Within r2SCAN, the Si–Mo complex (Si_In–Mo_In) in bixbyite In2O3 in #206 (charge +2, C1 symmetry, further mode above the host's phonon bands: the highest of 2, largest on an O with 3 In as neighbours) is found to have a mode frequency (harmonic) of 666 cm⁻¹.

The band of the antisymmetric C-H stretch of CH3 bonded to Si (the lower in wavenumber of 2 such; one mode per cell) at the reacting site after the step O-H* + O-SiMe2(NMe2)* → (O)2SiMe2* + HNMe2 (earlier: SiMe2(NMe2)2 binds at O-H and loses NMe2 as HNMe2) on amorphous InGaZnO4 with 6.9 OH per nm² (1.2 nm² cell) was studied in r²SCAN+rVV10 (remark: not checked against measurements; one small patch, and a learned potential made the glass; the product may have lower forms), where its IR band intensity per simulation cell (electric field along the surface normal) equals 4.0 km/mol.

A Ge interstitial (Ge_i) in MoC in #187 was studied in optB86b-vdW on r²SCAN geometries (remark: not checked against measurements; it pushes an atom of C off its site), where its Ge defect formation energy (reference: elemental bulk Ge) equals 6.96 eV.

Within r²SCAN ΔSCF, Ga-site Mg (Mg_Ga) in zinc-blende GaP (charge -1, atom: P with 3 Ga at 2.32 to 2.33 Å and 1 Mg at 2.46 Å, 2.5 Å from the defect) (remark: such values missed their lab check, which had only other elements; one k-point can split like atoms by about 0.3 eV) is found to have a P 2p core-level shift relative to the perfect crystal of -0.83 eV, an initial-state term of ΔE_B(P 2p) (defective minus perfect crystal) of -0.93 eV and a core-hole screening component of the phosphorus 2p XPS chemical shift vs. the defect-free crystal of 0.10 eV.

Within RPBE at r²SCAN's lattice, the P–P complex (P_Te–P_Te) in zinc-blende CdTe in #216 (charge +2, C1 symmetry, local vibrational mode: the 3rd highest of 7 found about its light atoms, shared by the defect's P and P) is found to have a vibrational wavenumber in the harmonic approximation using a cell with 64 sites and a single k point of 310 cm⁻¹.

A Si atom (bonded to 3 Cl, and to Cu of the surface) of intact adsorbed SiCl3 on Cu(111) (clean surface) (coverage 1.14 per nm²) was studied in RPBE ΔSCF on r²SCAN+rVV10 geometries (remark: its lab check passed, but had no case like this), where its Si 2p3/2 binding energy (referenced to the Fermi level, calibrated to one measured line) equals 101.47 eV.

Within r²SCAN+rVV10, the band of the symmetric Ru-C stretch of CH bonded to two C and Ru (mixed with the bend of OH bonded to Hf and Ru; one mode per cell) at the reacting site after the step O-H* + Ru(EtCp)(dmpd) → O-Ru(EtCp)* + Hdmpd (dmpd = 2,4-dimethylpentadienyl) on hydroxylated (-111)-oriented monoclinic HfO2 surface with 2.3 × 10¹⁴ terminal and 2.3 × 10¹⁴ bridging OH per cm² (1.3 nm² cell) (remark: the product may have lower forms) is found to have an average bond length for the stretching mode of 2.130 Å, a Cartesian spring constant between the bonded atoms along the internuclear axis of 7.6 eV/Å² and a participation of the named motion in the band of 39 %.

An O atom (neighbours Zn at 2.02 Å (which has 4 O), Zn at 2.02 Å (4 O), Zn at 2.05 Å (4 O), In at 2.15 Å (5 O); 1.66 Å from the defect) at an O vacancy (charge +2; the missing O was bonded to 1 In and 3 Zn; nearest metals Zn at 1.8 Å, In at 2.5 Å, Zn at 2.5 Å, Zn at 2.6 Å and In at 3.3 Å) in amorphous In-Zn oxide (In:Zn = 1:2) was studied in r2SCAN (remark: such values missed their lab check; a learned potential made the glass; includes a lasting rearrangement of the glass), where its ¹⁷O quadrupolar coupling constant C_Q equals -2.76 MHz and its electric-field-gradient (EFG) asymmetry η equals 0.65.

a single Br atom on a pristine freestanding 1H-WS2 monolayer (at the transition state for passing through) was studied in rev-vdW-DF2 on r²SCAN+rVV10 geometries (remark: bonds of the sheet break open; new bonds form within the sheet), where its net spin magnetisation equals 1 μB.

Within ωB97M-V/C-PCM//B3LYP-D4, H2O2 cleavage of the Ga-N bond in Ga(OH)F(H2O)-NHGa(OH)2(H2O), a cluster model of GaN, in aqueous solution, with the O-O bond of H2O2 left intact (3 further explicit waters, etchant at 1 mol/L, a path on which the metal first binds the new group) (remark: this method missed its lab check; includes the metal's uptake of water; the metal may hold too few waters; forms with a further bridge, which can be much lower, were left out) is found to have a ΔG of the reactant complex vs. separated reactants (25 °C) of -11.6 kJ/mol, a ΔG at 25 °C from the separated reactants to the first transition state (Ga–O bond formation with hydrogen transfer) of 30.6 kJ/mol, a ΔG(INT) relative to isolated reactants (bond unbroken, new metal-bound group other than H₂O, T = 25 °C) of -0.9 kJ/mol, a free energy of the second transition state (Ga–N bond breaking) relative to the isolated reactants at 25 °C of 53.8 kJ/mol and a Gibbs free energy of the product complex relative to the separated reactants at 25 °C of -13.9 kJ/mol.

An As interstitial (As_i) in zircon (ZrSiO4) was studied in r2SCAN, where its nearest-neighbour distance d_NN of As (neighbour: O), charge +5 equals 1.65 Å, its nearest-neighbour distance d_NN of As (neighbour: O), charge +1 equals 1.98 Å, its nearest-neighbour distance d_NN of As (neighbour: O), charge -1 equals 2.03 Å and its nearest-neighbour distance d_NN of As (neighbour: Si), charge -3 equals 2.22 Å.

Within HISS, C on O's site with added H near the interface of amorphous SiO2 on amorphous InGaZnO4 (model 2) (3.7 Å into the amorphous InGaZnO4 from interface 1) (remark: one site in one model; a metastable level in HSE06; includes a wider rearrangement of the stack; the same calculation in HSE06 missed its lab check) is found to have a Fermi level above the amorphous InGaZnO4 VBM at which charge states 0 and -1 have equal formation energy of 2.39 eV.

A Zn atom (bonded to 4 O; to 5 O without the defect; 2.22 Å from the defect) at an O vacancy holding one H (charge +1; as H on metal; the missing O was bonded to 4 Zn; nearest metals Zn at 1.7 Å, Zn at 2.0 Å, Zn at 2.2 Å, Zn at 2.7 Å and Zn at 3.2 Å) in gallium zinc oxide (amorphous, 1 Ga per 2 Zn) was studied in LAK on r²SCAN geometries (remark: such values missed their lab check; a learned potential made the glass), where its zinc-67 quadrupolar coupling C_Q equals 43.3 MHz.

Within r²SCAN ΔSCF on HSE06+D3(BJ) geometries, an O atom (bonded to 3 Hf at 2.02 to 2.21 Å; 2.2 Å from the defect's centre; 4.1 Å into the amorphous HfO2 from the interface) at an O vacancy (charge +2; 3.1 Å into the amorphous HfO2 from the interface) in a stack of 1L MoS2 covered by amorphous HfO2 (remark: atoms' shifts narrowly missed their lab check; one small model of the interface) is found to have an O 1s core-level shift relative to the same atom in the defect-free structure of 0.87 eV.

Within DD-r²SCAN + one-dimensional multiphonon theory with HSE06 coupling, Y-site Cu (Cu_Y) in cubic Y2O3 (on the Y site with 6 O neighbours at a mean 2.28 Å, net spin 2 μB at charge 0 and 1 μB at charge -1, in a metastable form at charge -1) (remark: the host also self-traps holes; from an extrapolated curve; other routes probably dominate; such values missed their lab check badly, and real capture can be far faster) is found to have a direct nonradiative multiphonon hole capture cross section at T = 300 K, initial charge state -1 of 3.6e-17 cm².

atomic B on the Si-terminated MnP-type RhSi(011) surface (axes b < a < c, 1.3 B atoms/nm², most stable site) was studied in BEEF-vdW on rescaled rev-vdW-DF2 geometries (remark: the same calculation in rev-vdW-DF2 missed its lab check on pure metals), where its binding energy of B to the surface with respect to gaseous BH3 minus 3/2 H2 (negative when exothermic) equals 0.19 eV.